First-principles data

B2AlAsSb2 in P3m1
functional: PET-OMat-S (machine-learned potential)
volume per atom: 20.2 Å³/atom